Calculated properties

r2SCAN predicts that Au5ZnBi (space group P4/mmm) has a Bi 6p orbital occupancy per atom of 3.3 and an occupied Bi 6p band centre relative to EF of -3.24 eV. HSE06 gives Tl3Nd2HoS6 (space group C2/m) (remark: 4f levels left out) a theoretical Eg of 2.17 eV. r2SCAN predicts that SmTiGe (space group I4/mmm) has an ε2 at 3 eV excluding the intraband (Drude) term of 13 and an ε2 at 5 eV excluding the intraband (Drude) term of 8.6. HSE06 gives CaLa2VO6 (space group P21/c) a theoretical Eg of 2.70 eV. r2SCAN predicts that ZnMnCr4Se8 (space group F-43m) has a C11 of 109 GPa, a C12 of 60.1 GPa and a C44 of 40.2 GPa. r2SCAN gives Mg6ZnIn5 (space group P2/m) a density of states at the Fermi energy of 0.35 per eV per atom. r2SCAN+U gives Cu2NiF6 (space group C2/c) an electron band mass of 4.90 m0. r2SCAN+U+rVV10 predicts that TlGeVI6 (space group P312) has a modulus of the V atomic spin moment with SO coupling of 2.48 Bohr magnetons. r2SCAN predicts that CaAg4Au4 (space group I4/mmm) has a worst-axis resistivity scaling figure of merit ρ0 × λ of 15.7 ×10⁻¹⁶ Ω m². r2SCAN+U+rVV10 predicts that CsBiVCl6 (space group P312) has an onset of opposite-spin states below the top of the valence band of 1.92 eV and an onset of opposite-spin states above the bottom of the conduction band of 0.04 eV. r2SCAN gives FeCo6Ga (space group P-6m2) a L* (CIELAB colour) of 84, an a* (CIELAB colour) of -1, a CIELAB b* (+ yellow, − blue) of -1 and a chroma C* of 2. r2SCAN gives CsScF4 (space group Cmcm) a formation energy per atom of -3.89 eV atom⁻¹. r2SCAN gives PbPaWO6 (space group P-31c) a total magnetic moment per atom of 0.11 μB/atom. r2SCAN predicts that Ca2Rh3Ir2B4 (space group Fmmm) has an unscreened intraband plasma energy of 3.50 eV, a lowest bare plasma energy over all polarisations of 3.20 eV, a lowest volume plasmon energy Ep of 16.16 eV, a plasmonic quality factor −ε1/ε2 at 633 nm of 0.03, a solar-weighted absorptance of an optically thick sample of 50 % and a visible light transmission (VLT) through a 10 nm film of 30 %. r2SCAN+rVV10 predicts that AsOF (space group Pna21) has a dNN(As–F) of 1.77 Å and a dNN(As–O) of 1.78 Å. r2SCAN predicts that Zr2PdPtCu2In2 (space group P-4m2) has a mean atomic volume of 17.2 Å³ per atom. r2SCAN+rVV10 predicts that Rb3Ce2InSe6 (space group C2/m) has a VBM-referenced center of mass of the occupied In 5s partial DOS of -6.37 eV, an In 5p orbital occupancy per atom of 1.5, a Se 4p orbital occupancy per atom of 4.8 and a VBM-referenced center of mass of the occupied Se 4p partial DOS of -2.66 eV. r2SCAN+rVV10 predicts that SrCuCrTe3 (space group P21/m) has an electron band mass of 2.00 m0. r2SCAN predicts that MgPt2Zn (space group P4/mmm) has a Pt 5d orbital occupancy per atom of 9.3, an occupied Pt 5d band centre relative to EF of -3.33 eV, a Zn 3d orbital occupancy per atom of 10 and an occupied Zn 3d band centre relative to EF of -7.35 eV. r2SCAN predicts that Sc2TiRu5Si2 (space group P4/mbm) has a volume-normalised absorption cross-section of a small spherical particle in water over 400–700 nm of 8.9 μm²/μm³ and a volume-normalised absorption cross-section of a small spherical particle in water over 700–1350 nm of 4.7 μm²/μm³. r2SCAN gives Lu5Rh3 (space group P63/mcm) a formation energy per atom of -0.79 eV atom⁻¹. r2SCAN+rVV10 predicts that TlSrSbI6 (space group P312) has a mean atoms-in-molecules (AIM) basin volume for Tl of 33.5 Å^3, a mean atoms-in-molecules (AIM) basin volume for Sr of 20.5 Å^3, a mean atoms-in-molecules (AIM) basin volume for Sb of 23.2 Å^3 and a mean atoms-in-molecules (AIM) basin volume for I of 53.6 Å^3. r2SCAN+rVV10 shifted to the HSE06 gap predicts that C18H20Cu2I2N2O4S2 (space group P-1) has a theoretical absorption onset energy minus bandgap of 0.10 eV, an energy at which direct absorption first reaches 10 per micrometre of 4.15 eV, a linear absorption coefficient (direct transitions, 589 nm) of 0.86 per μm and an ideal PCE at 0.5 μm absorber thickness (direct transitions only) of 23.3 %. r2SCAN predicts that K3Ta2AsS11 (space group Cc) has a shear modulus of elasticity of 10.3 GPa, a Young's modulus of 25.8 GPa, a negative ratio of transverse to axial strain of 0.25, a density of 3.47 g/cm^3, a B of 16.4 GPa and a universal elastic anisotropy (AU) of 0.54.